First-principles data

Task: estimate the r2SCAN result for an O atom (bonded to 4 In; 3.11 Å from the defect) at an O vacancy holding one H (charge -1; as H on metal; the missing O was bonded to 3 In; nearest metals In at 2.1 Å, In at 2.4 Å, In at 2.5 Å, In at 3.2 Å and In at 3.6 Å) in amorphous In2O3 (remark: such values missed their lab check; a learned potential made the glass; it may ionize in a larger cell; metals trap two of the electrons, and in HSE06 such forms are almost never as stable as charge +1; includes a lasting rearrangement of the glass; the sign means little, as η is near 1).
Answer: quadrupole coupling C_Q of ¹⁷O 1.56 MHz and field-gradient asymmetry η 0.94

Q: What does LAK on r2SCAN geometries give for an O atom (bonded to 1 In, 1 Ga and 2 Zn; 3.32 Å from the defect) at an O vacancy holding one H (charge -1; as H on metal; the missing O was bonded to 1 In, 1 Ga and 1 Zn; nearest metals Ga at 1.8 Å, Zn at 2.1 Å, In at 2.6 Å, Zn at 2.7 Å and Zn at 3.3 Å) in amorphous InGaZnO4 (remark: such values missed their lab check; a learned potential made the glass; it may ionize in a larger cell; metals trap two of the electrons, and in HSE06 such forms are almost never as stable as charge +1; includes a lasting rearrangement of the glass; the sign means little, as η is near 1)?
A: The quadrupole coupling C_Q of ¹⁷O is -1.50 MHz.

Task: estimate the HSE06 on r2SCAN geometries result for an O atom (bonded to 2 In and 1 Zn at 1.90 to 2.16 Å) in amorphous In-Ga-Zn oxide (In:Ga:Zn = 5:1:6) (defect-free, quenched sample 3) (remark: such values missed their lab check; a learned potential made the glass).
Answer: quadrupole coupling C_Q of ¹⁷O 4.72 MHz

Q: What does HSE06 on r2SCAN geometries give for an O atom (bonded to 3 Ga; 2.61 Å from the defect) at an O vacancy holding two H (charge +2; as one H on metal and a hydroxyl; the missing O was bonded to 3 Ga; nearest metals Ga at 1.8 Å, Ga at 1.8 Å, Ga at 2.6 Å, Ga at 3.1 Å and Ga at 3.5 Å) in amorphous Ga2O3 (remark: such values missed their lab check; a learned potential made the glass)?
A: The quadrupole coupling C_Q of ¹⁷O is 6.83 MHz.

Task: estimate the r2SCAN result for an O atom (bonded to 2 Ga and 1 Zn at 1.81 to 1.99 Å) (the higher in coupling of 2 such) in a-GaZnO (Ga:Zn = 1:2) (quenched sample no. 1, free of defects) (remark: such values missed their lab check; a learned potential made the glass).
Answer: quadrupole coupling C_Q of ¹⁷O 5.22 MHz and field-gradient asymmetry η 0.80

Task: estimate the HSE06 on r2SCAN geometries result for an O atom (bonded to 4 In; 2.73 Å from the defect) at interstitial H (charge -1; as H on metal; nearest metals Zn at 1.7 Å, In at 1.8 Å, In at 3.1 Å, Zn at 3.1 Å and In at 3.3 Å) in a-InZnO (In:Zn = 1:1) (remark: such values missed their lab check; a learned potential made the glass; usually not the lowest form at this charge; includes a lasting rearrangement of the glass).
Answer: quadrupole coupling C_Q of ¹⁷O -2.72 MHz

Q: What does HSE06 on r2SCAN geometries give for an O atom (bonded to 2 In, 1 Ga and 1 Zn; 3.42 Å from the defect) at an O vacancy (charge 0; the missing O was bonded to 2 In, 1 Ga and 1 Zn; nearest metals Zn at 1.4 Å, In at 2.3 Å, In at 2.4 Å, Ga at 2.4 Å and Zn at 3.5 Å) in amorphous In-Ga-Zn oxide (In:Ga:Zn = 2:1:1) (remark: such values missed their lab check; a learned potential made the glass; it may ionize in a larger cell)?
A: The quadrupole coupling C_Q of ¹⁷O is -2.51 MHz.

Task: estimate the r2SCAN result for an O atom (bonded to 2 In and 1 Ga at 1.93 to 2.18 Å) in a-InGaO (In:Ga = 1:1) (quenched sample no. 1, free of defects) (remark: such values missed their lab check; a learned potential made the glass).
Answer: quadrupole coupling C_Q of ¹⁷O 4.31 MHz and field-gradient asymmetry η 0.45

Q: What does LAK on r2SCAN geometries give for an O atom (bonded to 3 In and 1 Zn; 3.33 Å from the defect) at an O vacancy holding one H (charge +1; as H on metal; the missing O was bonded to 2 In and 2 Zn; nearest metals Zn at 1.7 Å, In at 2.5 Å, In at 2.7 Å, Zn at 2.8 Å and Ga at 3.1 Å) in amorphous phase of In-Ga-Zn-O with 5:1:3 cation stoichiometry (remark: such values missed their lab check; a learned potential made the glass; includes a lasting rearrangement of the glass)?
A: The quadrupole coupling C_Q of ¹⁷O is 1.79 MHz.

Task: estimate the r2SCAN with semicore states result for an O atom (bonded to 2 In and 2 Ga at 2.00 to 2.17 Å) in a-InGaO (In:Ga = 2:1) (quenched sample no. 2, free of defects) (remark: such values missed their lab check; a learned potential made the glass).
Answer: quadrupole coupling C_Q of ¹⁷O 2.54 MHz

Q: What does r2SCAN give for an O atom (bonded to 1 In, 1 Ga and 1 Zn; 3.43 Å from the defect) at interstitial H (charge -1; as a hydroxyl; nearest metals Zn at 2.6 Å, In at 2.7 Å, In at 2.8 Å, In at 3.0 Å and Ga at 3.2 Å) in amorphous phase of In-Ga-Zn-O with 2:2:1 cation stoichiometry (remark: such values missed their lab check; a learned potential made the glass; metals trap two of the electrons, and in HSE06 such forms are almost never as stable as charge +1; includes a lasting rearrangement of the glass)?
A: The quadrupole coupling C_Q of ¹⁷O is 4.81 MHz and the field-gradient asymmetry η is 0.23.

Task: estimate the r2SCAN result for an O atom (bonded to 2 In and 1 Ga at 1.85 to 2.14 Å) in a-InGaO (In:Ga = 1:2) (quenched sample no. 1, free of defects) (remark: such values missed their lab check; a learned potential made the glass).
Answer: quadrupole coupling C_Q of ¹⁷O 4.20 MHz and field-gradient asymmetry η 0.18

Task: estimate the r2SCAN result for an O atom (bonded to 1 In, 1 Ga and 1 Zn; 1.58 Å from the defect) at interstitial H (charge +1; as a hydroxyl; nearest metals In at 2.5 Å, Zn at 2.5 Å, In at 2.7 Å, In at 2.7 Å and Zn at 2.7 Å) in amorphous phase of In-Ga-Zn-O with 1:1:2 cation stoichiometry (remark: such values missed their lab check; a learned potential made the glass).
Answer: quadrupole coupling C_Q of ¹⁷O -3.31 MHz and field-gradient asymmetry η 0.84

Task: estimate the LAK on r2SCAN geometries result for an O atom (bonded to 1 In and 3 Zn; 3.57 Å from the defect) at interstitial H (charge -1; as a hydroxyl; nearest metals Zn at 2.3 Å, Zn at 2.4 Å, Zn at 2.5 Å, In at 2.5 Å and Zn at 2.7 Å) in amorphous phase of In-Ga-Zn-O with 2:1:3 cation stoichiometry (remark: such values missed their lab check; a learned potential made the glass; it may ionize in a larger cell; metals trap two of the electrons, and in HSE06 such forms are almost never as stable as charge +1; includes a lasting rearrangement of the glass).
Answer: quadrupole coupling C_Q of ¹⁷O -2.89 MHz

Q: What does r2SCAN give for an O atom (bonded to 2 In, 1 Ga and 1 Zn; 3.53 Å from the defect) at interstitial H (charge -1; as a hydroxyl; nearest metals In at 2.5 Å, In at 2.6 Å, In at 2.7 Å, Zn at 2.8 Å and In at 2.8 Å) in amorphous phase of In-Ga-Zn-O with 3:1:1 cation stoichiometry (remark: such values missed their lab check; a learned potential made the glass; metals trap two of the electrons, and in HSE06 such forms are almost never as stable as charge +1; includes a lasting rearrangement of the glass)?
A: The quadrupole coupling C_Q of ¹⁷O is 2.33 MHz and the field-gradient asymmetry η is 0.89.

Task: estimate the r2SCAN result for an O atom (bonded to 1 In and 2 Zn; to 1 In and 3 Zn without the defect; 2.56 Å from the defect) at interstitial H (charge -1; as a hydroxyl; nearest metals Zn at 2.2 Å, Zn at 2.4 Å, Zn at 2.4 Å, In at 2.6 Å and Zn at 2.7 Å) in a-InZnO (In:Zn = 1:3) (remark: such values missed their lab check; a learned potential made the glass; it may ionize in a larger cell; metals trap two of the electrons, and in HSE06 such forms are almost never as stable as charge +1; includes a lasting rearrangement of the glass).
Answer: quadrupole coupling C_Q of ¹⁷O 4.09 MHz and field-gradient asymmetry η 0.27